Calculated properties

With r2SCAN+U shifted to the HSE06 gap, we obtain for F2MgMn2O8P2 (P1, no. 1) a refractive index at 589 nm (at 48° from b) of 1.70, a refractive index at 589 nm (nearly perpendicular to the bc plane) of 1.82 and a refractive index at 589 nm (at 35° from c) of 1.88.
Calculations on the potassium lithium actinium chloride KLi2AcCl6 (R3, no. 146) with r2SCAN+rVV10 shifted to the HSE06 gap yield an onset of direct absorption at 1 per μm of 6.33 eV, a calculated onset above band gap of 0.15 eV, an onset of direct absorption at 10 per μm of 6.67 eV, a direct absorption at 589 nm of 0.00 per μm and an efficiency of an ideal solar cell 0.5 μm thick by direct absorption of 0.0 %.
Calculations on the cerium scandium tungsten oxide CeSc2WO8 (Cmmm, no. 65) with DFT-r2SCAN yield an electron density of states mass of 32 m_e, an effective density of conduction states at 300 K of 4.4e+21 per cm³, a distance to the next conduction band of 0.00 eV, a hole mass of 1.2 m_e, a hole density of states mass of 2.4 m_e and an effective density of valence states at 300 K of 9.5e+19 per cm³.
With r2SCAN+rVV10, we obtain for CTa2Te2 (P-3m1, no. 164) an elastic constant (C11) of 227 GPa, an elastic constant (C12) of 45.8 GPa, an elastic constant (C13) of 16.7 GPa, an elastic constant (C33) of 69.5 GPa, an elastic constant (C44) of 27.0 GPa and an elastic constant (C14) of -0.7 GPa.
Calculations on Tl2Fe(SO4)2·6H2O (P21/c, no. 14) with r2SCAN+U yield a gap slope with pressure of -12.0 meV/GPa, a calculated gap slope with log volume of 0.32 eV, a calculated least direct gap slope with log volume of 0.33 eV, a log moment slope with log volume of 0.00 and a hydrostatic bulk modulus of 26.9 GPa.
Calculations on the barium ruthenium oxide Ba3Ru2O9 (R-3c, no. 167) with DFT-r2SCAN yield a states at the Fermi level of 0.48 per eV per atom.
Calculations on C16H22N2 (P-1, no. 2) with r2SCAN+rVV10 yield a bulk modulus of 13 GPa.
With r2SCAN+rVV10, we obtain for C10H11N3O (Cc, no. 9) a hole mass (at 14° from [101]) of 1.6 m_e, a hole mass (at 15° from [10−1]) of 8.8 m_e and a hole mass (along b) of 20 m_e.